First-principles data

Within HSE06, Cr<sub>2</sub>Ta<sub>2</sub>C<sub>3</sub> (space group C2/m) (biaxially strained by +1% in the (010) plane) is found to have a V/N of 11 A^3/atom. Ge<sub>3</sub>Sb<sub>2</sub>Se<sub>2</sub>Te<sub>4</sub> (space group R3m) was studied in LDA, where its V/N equals 26 A^3/atom.